DFT results

Q: What does r²SCAN give for Hf4Mo2C3As3 (C2/c)?
A: The ⟨V$_{Bader}$⟩(Hf) is 12.1 Å^3, the ⟨V$_{Bader}$⟩(Mo) is 13.7 Å^3, the ⟨V$_{Bader}$⟩(C) is 12.8 Å^3 and the ⟨V$_{Bader}$⟩(As) is 21.3 Å^3.

Task: estimate the r²SCAN+U result for KPbCr2F9 (Pnma).
Answer: E$_{form}$ -2.99 eV/atom

Q: What does r²SCAN give for Nb14RhZn (Cmmm)?
A: The unscreened Drude plasma energy is 4.86 eV, the lowest unscreened intraband plasma energy over electric-field directions is 4.12 eV, the lowest-energy plasmon is 11.79 eV, the Q$_{LSP}$ (−ε′/ε″) at 633 nm is 0.38, the total solar absorptance of an opaque surface is 31 % and the daylight transmission at 10 nm thickness is 18 %.

Task: estimate the r²SCAN result for tetragonal UNi$_2$Si$_2$ (I4/mmm).
Answer: ⟨V$_{Bader}$⟩(U) 19.4 Å^3, ⟨V$_{Bader}$⟩(Ni) 13.2 Å^3 and ⟨V$_{Bader}$⟩(Si) 14.5 Å^3

Q: What does r²SCAN give for cubic SrNi$_4$Sb$_{12}$ (Im-3)?
A: The Ni–Sb nearest-neighbor distance is 2.60 Å and the Sr–Sb nearest-neighbor distance is 3.49 Å.

Task: estimate the r²SCAN shifted to the HSE06 gap result for KAuH (C2/m).
Answer: static refractive index n(0) 2.15, electronic dielectric constant 4.61, RI at 589 nm 2.27, double refraction at long wavelengths 0.346, Δn(589 nm) 0.439 and photon energy at which the direct absorption coefficient reaches 1 μm⁻¹ 1.66 eV

Task: estimate the r²SCAN result for Cu2HgSiSe4 (Pmn21).
Answer: DOS effective mass m$_d$* of the conduction band 0.083 mₑ, N$_c$ at 300 K 6e+17 per cm³, energy of the next conduction band above the lowest one 0.57 eV, m$_h$ 0.85 mₑ, DOS effective mass m*$_{DOS}$ (holes) 1.1 mₑ and N$_v$ at 300 K 2.8e+19 per cm³

Task: estimate the r²SCAN result for rhombohedral SrY$_2$Mg$_9$ (R-3m).
Answer: elastic shear modulus 25.7 GPa, E 62.9 GPa, Poisson's ratio ν 0.22, calculated density 2.49 g/cm³, inverse volume compressibility 37.7 GPa and A^U 0.04

Q: What does r²SCAN give for tetragonal LaAg$_2$SnGe (I4mm)?
A: The ρ × λ (worst axis) is 24.5 ×10⁻¹⁶ Ω m².

Q: What does r²SCAN+rVV10 give for orthorhombic LiTl$_2$GeCl$_5$ (Cmc2$_1$)?
A: The ⟨V$_{Bader}$⟩(Li) is 3.7 Å^3, the ⟨V$_{Bader}$⟩(Tl) is 29.8 Å^3, the ⟨V$_{Bader}$⟩(Ge) is 16.9 Å^3 and the ⟨V$_{Bader}$⟩(Cl) is 31.1 Å^3.

Q: What does r²SCAN give for orthorhombic Nb$_{12}$SnSb$_3$ (Pmmm)?
A: The volume is 18.5 A^3/atom.

Q: What does r²SCAN give for monoclinic La$_3$Pd$_4$Al$_7$ (C2/m)?
A: The Im ε$_{inter}$ at ħω = 3 eV is 11 and the Im ε$_{inter}$ at ħω = 5 eV is 7.7.

Q: What does r²SCAN give for Hf2Ni2Pd (P4/mbm)?
A: The zz component of the Hf electric-field-gradient tensor in its principal axis system is 8.29 ×10²¹ V/m², the asymmetry parameter of the electric field gradient at Hf is 0.88, the abs(C$_Q$) for Hf is 675 MHz, the maximum hafnium nuclear quadrupole resonance (NQR) frequency is 133 MHz, the zz component of the Ni electric-field-gradient tensor in its principal axis system is 8.01 ×10²¹ V/m² and the asymmetry parameter of the electric field gradient at Ni is 0.07.

Q: What does r²SCAN give for CuHgPtO4 (Imma)?
A: The magnitude of the Cu spin magnetic moment with spin-orbit coupling is 0.62 Bohr magnetons.

Task: estimate the r²SCAN result for hexagonal Ca$_4$In$_5$ (P6$_3$/mmc) (remark: metallic, and in good metals electrons carry most of the heat).
Answer: Pugh's ratio B/G 2.44, longitudinal sound velocity 3.49 km s⁻¹, transverse speed of sound 1.80 km s⁻¹, mean sound speed 2.01 km s⁻¹, Θ$_D$ 193 K and minimum lattice contribution to the thermal conductivity 0.41 W/m·K

Task: estimate the r²SCAN result for Hf3PdAl3Ge2 (P-62m).
Answer: Im ε$_{inter}$ at ħω = 3 eV 17 and Im ε$_{inter}$ at ħω = 5 eV 12